DFT results

formula  symmetry  system  functional  bulk modulus K [GPa]
GaGeP  P3m1  -  GGA-PBEsol  78
HgAlN$_{3}$O$_{6}$  R3  -  MACE-MPA-0 (machine-learned potential)  8
Ta4AuC2P  P-6m2  -  PET-MAD-S 1.6 (machine-learned potential)  207
MgNi$_{2}$B$_{2}$  I4/mmm  -  GGA-PBEsol  196
Ca2AlNbO6  Fm-3m  -  vdW-DF2  166
MnRu$_{5}$Ga$_{4}$  P4/mmm  using the MnCo$_{5}$Ga$_{4}$ cell parameters  MACE-MPA-0 (machine-learned potential)  399
NaLaIn2I6  R3  -  r²SCAN  13
AgCu$_{2}$AlTe$_{4}$  I-42m  -  r²SCAN  54
BaRuPF  P4/nmm  -  PET-MAD-S 1.6 (machine-learned potential)  72
NiO$_{2}$  P6$_{3}$mc  -  HSE06+D3(BJ)  84
V6C3P  R3  -  GFN1-xTB (tight binding)  148
Ti$_{3}$S$_{5}$Te  P31m  using the Hf$_{3}$S$_{5}$Te cell parameters  r2SCAN+D3(BJ)  14